First-principles data

- Ir(111) (clean surface), C atom (bonded to 3 H and Al; C-Al 1.94 Å) of intact adsorbed AlHMe2, adsorbed at a surface density of 0.98 × 10¹⁴ per cm²: PBEsol ΔSCF on r2SCAN+rVV10 geometries (remark: not checked against measurements; at best metastable, as a reacted form is lower) core-level C 1s binding-energy shift (relative to C bonded to 3 H and Al in gaseous AlHMe2, after adding the adsorbate-free surface's work function) -0.86 eV
- reaction SiN(C(CH3)(NCH3))(CH3)* → Me-amd* + Si* on Ni/Si-terminated NiSi(010) (axes b < a < c), Me-amd: N,N'-dimethylacetamidinate: harmonic transition-state theory on rev-vdW-DF2 (remark: this method missed its lab check on barriers) lg(k_fwd/s⁻¹) at 200 °C 8.2, lg(k_fwd/s⁻¹) at 300 °C 9.0, lg(k_fwd/s⁻¹) at 400 °C 9.5, 300 °C reverse rate constant per site at unit coverages, log10(k/s⁻¹) 5.0
- hexagonal gallium(III) nitride, Fe-Ca pair (Fe_Ga–Ca_Ga), charge +1, spin 5/2, about Cs symmetry, nucleus: Ga with 4 N at 1.94 to 1.97 Å, 3.17 Å from the atom with the most spin, mean of 2 alike: DD-PBE0 on HSE06 geometries (remark: the ground state is unsure; the isotropic part lacks core polarization) gallium-69 contact hyperfine constant 8.50 MHz, ⁶⁹Ga anisotropic hyperfine parameter b (A∥ = a + 2b) 0.97 MHz
- 1:1 reaction of aqueous [MoO4]²⁻ with dissolved C6H6O yielding [MoO3(C6H5O)(OH)]²⁻, ligand, in any protonation state: phenolate: ωB97M-V/SMD//B3LYP-D4 with 12 explicit outer waters (remark: not checked against measurements, and ωB97M-V/SMD's mean absolute error on binding constants is 2.5 log units) log_10 K (25 °C) -5.6, standard-state reaction Gibbs free energy (25 °C) 31.7 kJ/mol